First-principles data

Crystal & Space group & System & Method & Atomic volume [Å³ per atom] \\
\hline
monoclinic Cu$_{2}$Na$_{4}$S$_{3}$ & C2/m & no spin & r2SCAN & 23 \\
NaAgAl2S4 & I-4 & - & HSEsol & 21 \\